We ran r²SCAN+rVV10 on orthorhombic IrSiTe [Pbca] and found that its volume is 19 Å3/atom. We ran revTPSS on orthorhombic YIrAl [Pnma] and found that its formation enthalpy is -0.9 eV per atom. We ran r²SCAN on a neutral N vacancy in rhombohedral Mn<sub>4</sub>AlN<sub>5</sub> [R-3m] (in the nitrogen-rich limit) and found that its E<sub>form</sub> is 0.7 eV. When FeIr(BO3)2 [R-3] is calculated with r²SCAN+U, the bulk modulus K is 217 GPa.